Relaxed structures from a DFT study of the aqueous cleavage of the Ge-O bond of Ge(OH)3-OSiH3 (a cluster model of SiGe's oxide) by water; no further explicit waters

They can include metastable forms and fragments. Learned potentials proposed many of the starting structures.

The reactants' complex (1 Ge, 8 H, 5 O and 1 Si atoms, singlet), relaxed in B3LYP-D4 in a continuum of water:
15
pbc="F F F"
O 2.761 0.884 -0.02
Ge 1.228 0.076 -0.397
O 1.421 -1.3 -1.503
O 0.228 1.395 -0.997
O 0.532 -0.698 1.031
Si -0.625 -0.372 2.164
O -2.298 0.568 -1.507
H 3.454 0.262 0.257
H 1.836 -1.042 -2.342
H -0.698 1.095 -1.207
H -0.603 -1.485 3.141
H -0.338 0.91 2.853
H -1.962 -0.29 1.524
H -2.328 -0.055 -2.251
H -2.609 0.052 -0.745

The products' complex (1 Ge, 8 H, 5 O and 1 Si atoms, singlet), relaxed in B3LYP-D4 in a continuum of water:
15
pbc="F F F"
O 0.723 -3.239 -0.573
Ge 0.4 -1.498 -0.616
O 1.405 -0.562 0.519
O 0.725 -1.136 -2.319
O 0.59 1.942 1.267
Si -0.934 2.454 0.886
O -1.209 -1.025 -0.048
H 0.571 -3.625 0.306
H 2.357 -0.628 0.337
H 0.594 -0.197 -2.531
H -1.209 2.318 -0.568
H -1.975 1.706 1.637
H -0.991 3.884 1.27
H -1.924 -1.433 -0.562
H 0.877 1.037 0.996

An intermediate (1 Ge, 8 H, 5 O and 1 Si atoms, singlet), relaxed in B3LYP-D4 in a continuum of water:
15
pbc="F F F"
O 0.952 1.775 0.544
Ge -0.084 0.327 0.385
O -0.531 -0.493 1.909
O -1.256 0.278 -0.959
O 1.109 -0.854 -0.284
Si 1.182 -1.813 -1.615
O -1.597 1.841 1.23
H 1.833 1.584 0.182
H -0.091 -1.358 1.949
H -2.001 0.879 -0.797
H 2.439 -2.597 -1.533
H 1.198 -1.008 -2.864
H 0.031 -2.75 -1.673
H -2.017 1.514 2.043
H -1.166 2.676 1.481
